r2SCAN predicts that Cd3S2Te (P3m1, no. 156) has a K0 of 52 GPa.
PET-OMat-S (machine-learned potential) gives SnPbSi6 (R3m) a K0 of 65 GPa.
PBEsol gives cubic perovskite potassium cadmium trifluoride a K0 of 62 GPa.
MACE-MPA-0 (machine-learned potential) gives the Mn-Fe-Co compound MnFe2Co2 (Fmmm, no. 69) (remark: doubtful: it relaxed to a cell whose proportions differ from the given one's by over 8%) a K0 of 158 GPa.
SevenNet-0+D3(BJ) (machine-learned potential) gives HfTi2VO8 (Cm) a K0 of 165 GPa.
MACE-MPA-0 (machine-learned potential) predicts that Ag4PdNiSn2 (Pm) has a K0 of 83 GPa.
PET-MAD-S 1.6 (machine-learned potential) gives the Pd-Au-Ag compound PdAuAg2 (Pmm2, no. 25) a K0 of 116 GPa.
PBE gives SnSi5C6 (P3m1) a K0 of 192 GPa.
PET-OMat-S (machine-learned potential) predicts that MnFePtPd9 (P3m1) has a K0 of 150 GPa.
PBE+D3(BJ) predicts that MoSSe (P-3m1, no. 164) has a K0 of 59 GPa.
LDA predicts that Ca2Ge (Fm-3m) has a K0 of 40 GPa.
MACE-MPA-0 (machine-learned potential) predicts that CoAlCu2 (P4mm) has a K0 of 152 GPa.
LDA predicts that BiInSb2Te6 (R3m) has a K0 of 41 GPa.
PET-MAD-S 1.6 (machine-learned potential) predicts that ordered InAs0.5P0.5 (P2_1/m, no. 11) has a K0 of 54 GPa.
PET-OMat-S (machine-learned potential) predicts that Al4PN3 (P-43m, no. 215) has a K0 of 155 GPa.
MACE-MPA-0+D3(BJ) (machine-learned potential) gives HgZnS2 (P63mc) a K0 of 66 GPa.